DFT results

Crystal & Symmetry & System & Functional & Remark & Result \\
\hline
t-HfO$_2$ (110) slab in vacuum (P42/nmc, 8 cation layers) & - & orientation given for a 3.6 × 3.6 × 5.2 Å bulk cell, uncapped film at its equilibrium in-plane lattice constants, areas referred to the as-cut film & r2SCAN+rVV10 & not checked against measurements & d_1,2 (cation layers numbered from the surface, mean of both surfaces) 2.625 Å; d_2,3 (cation layers numbered from the surface, mean of both surfaces) 2.570 Å; d_3,4 (cation layers numbered from the surface, mean of both surfaces) 2.550 Å; d_4,5 (cation layers numbered from the surface, mean of both surfaces) 2.541 Å \\
Ni2Si & Pnma & 0.2 at.% excess Si & RPBE + dilute-defect thermodynamics & the same calculation in r2SCAN missed its lab check on diffusion in compounds; a lower path may exist & c-axis effective activation energy for diffusion mediated by Si vacancies at 300 °C, E$_f$ + E$_m$ 4.59 eV; total effective activation energy Q$_c$ for diffusion parallel to the c axis by the Ni antisite/vacancy defect pair at 300 °C, sum of formation and migration terms 7.69 eV; Q$_{2V}$,eff (∥ c, 300 °C), E$_f$,2V + E$_m$,2V 3.28 eV \\
adsorbed copper cluster of 5 atoms on clean TiN(100) & - & unreacted with the surface & DFT (PBEsol) & the same calculation in r2SCAN+rVV10 missed its lab check; the flat form isn't level & energy of the heaped or upright form less the flat-lying form -0.59 eV \\
three-coordinated Si dangling-bond site (neighbours: two Si, one O) near the interface of Al-doped HfO$_2$/SiO$_2$ on a Si(001) substrate & - & top interface SiO$_2$/Si(001), no. 1, 0.6 Å on the Si side & TASK & one site in one model; the same calculation in HSE06 failed its lab check & E$_t$ − E$_v$ (0/-1), Si 0.98 eV \\
dicobalt hexacarbonyl tert-butylacetylene adsorbed on fluorinated monoclinic ZrO2(-111), with 18.0 F per nm² & - & coverage 0.75 × 10¹⁴ cm⁻², molecular state & r2SCAN+rVV10 & the surface is metastable, as it has a lower form & minimum O-Zr distance between adsorbate O and surface Zr 2.56 Å; largest Δd(Co-C) on adsorption -0.036 Å; largest Δd(C-O) on adsorption 0.019 Å \\
amorphous Al$_2$O$_3$ with a surface OH density of 7.2 nm⁻² & - & Mo atom (bonded to 4 N) of intact adsorbed Mo(NMe2)4, adsorbed at an areal density of 0.90/nm² & r2SCAN on r2SCAN+rVV10 geometries & one small patch, and a learned potential made the glass; the surface is metastable, as it has a lower form; at best metastable, as a reacted form is lower & Bader atomic charge q(Mo) in the electronic ground state 1.82 e; final-state partial charge on Mo from Bader analysis, including the charge of the core hole 1.62 e; extra electrons in the adsorbate's Bader volumes with the core hole relative to the ground state (overestimate of charge transfer) 0.12 \\
the gas-phase ion-pair formation e⁻ + W(NH2)2 → W(NH2)⁺ + NH2⁻ + e⁻ & - & - & B2GP-PLYP-D3(BJ)//ωB97X-D3(BJ) & not checked against measurements; a ground state's spin is unsure & thermodynamic energy threshold E$_{thr}$ at 0 K 10.15 eV \\
the reaction cyclo[C(C)CCHCHCH]* → CHCHCHC(C)C* on Ni/Si-terminated NiSi(111) & - & - & harmonic transition-state theory on RPBE//rev-vdW-DF2 & the surface itself rearranges & log10 k$_f$(200 °C) in s⁻¹ -6.0; log10 k$_f$(300 °C) in s⁻¹ -2.7; log10 k$_f$(400 °C) in s⁻¹ -0.3 \\
isolated system of one neutral hydrogen atom and one neutral titanium atom & - & unrestricted formalism, lowest electronic state obtained & scalar-relativistic r2SCAN & - & net number of unpaired spins at a separation of 0.6 Å 3; net number of unpaired spins at a separation of 0.9 Å 3; net number of unpaired spins at a separation of 1 Å 3; net number of unpaired spins at a separation of 1.1 Å 3; net number of unpaired spins at a separation of 1.2 Å 3; net number of unpaired spins at a separation of 1.3 Å 3 \\
bare (111) face of copper & - & trimethylamine adsorbed, in-plane cell area 0.88 nm² & transition-state theory on r2SCAN+rVV10 & - & Arrhenius activation energy of molecular desorption at 250 °C 0.93 eV; log10 of the prefactor of molecular desorption in s⁻¹ at 250 °C 16.6; log10 k$_{des}$ (k$_{des}$ in s⁻¹) for desorption of the intact molecule at 150 °C 5.5; log10 k$_{des}$ (k$_{des}$ in s⁻¹) for desorption of the intact molecule at 250 °C 7.6; log10 k$_{des}$ (k$_{des}$ in s⁻¹) for desorption of the intact molecule at 350 °C 9.0; log10 k$_{des}$ (k$_{des}$ in s⁻¹) for desorption of the intact molecule at 450 °C 10.0 \\
PbCl$_4$(H$_2$O)²⁻ (aq) & - & roughly square pyramidal, singlet & ωB97M-V/SMD//B3LYP-D4 with no outer waters & - & lowest Pb–Cl bond order (Wiberg) 0.27; highest lead–chlorine Wiberg bond order 0.47; Wiberg bond index for Pb–O(aqua) 0.21 \\
amorphous In-Ga-O with In:Ga = 1:1 & - & O atom (bonded to 2 In and 1 Ga; 1.88 Å from the defect) at interstitial H (charge -1; as a hydroxyl; nearest metals Ga at 2.5 Å, In at 2.6 Å, Ga at 2.8 Å, In at 3.2 Å and In at 3.3 Å) & DFT (r2SCAN) & such values missed their lab check; a learned potential made the glass; metals trap two of the electrons, and in HSE06 such forms are almost never as stable as charge +1 & ¹⁷O NMR quadrupolar coupling parameter C_Q -4.77 MHz; electric field gradient asymmetry parameter 0.56 \\
gas-phase reaction As(iBu)Cl2 → AsCl2 + iBu & - & - & a collision-limit estimate on r2SCAN-D4//PBE0-D3(BJ) & not checked against measurements & log₁₀ of the upper-bound high-pressure-limit rate coefficient in s⁻¹ at 200 °C -5.9; log₁₀ of the upper-bound high-pressure-limit rate coefficient in s⁻¹ at 300 °C -1.3; log₁₀ of the upper-bound high-pressure-limit rate coefficient in s⁻¹ at 400 °C 1.9 \\
removal of one oxygen atom from an isolated TeOF$_4$ molecule to leave TeF$_4$ & - & - & B2GP-PLYP-D3(BJ)//ωB97X-D3(BJ) & not checked against measurements & 0 K bond dissociation energy 1.68 eV \\
aluminium nitride & - & defect pair of a vacant nitrogen site and a hydrogen interstitial (Va$_\text{N}$–H$_\text{i}$), charge +1, spin 1/2, about C1 symmetry, nucleus: Al with 1 H at 1.79 Å and 3 N at 1.84 to 1.85 Å, 3.43 Å from the atom with the most spin & hybrid DFT (HSE06) & this charge is never the stable one; the isotropic part lacks core polarization & ²⁷Al principal hyperfine constant A$_{ii}$ (smallest in magnitude) 25.9 MHz; principal ²⁷Al hyperfine coupling of second-largest magnitude 26.2 MHz; largest-magnitude principal value of the ²⁷Al hyperfine tensor 38.3 MHz \\
previously adsorbate-free noncrystalline InGaZnO$_4$ surface carrying 3.4 hydrogen adatoms per square nanometer & - & removal of one surface atom as H2O(g), 1.16 nm² slab cell & rev-vdW-DF2//r2SCAN+rVV10 & not checked against measurements; a rebuilt layer, which a real surface needn't reach; an upper bound; one patch of a glass that a learned potential made & ΔE$_{removal}$ at the most favorable site found, with any ligands drawn from the surface 2.06 eV \\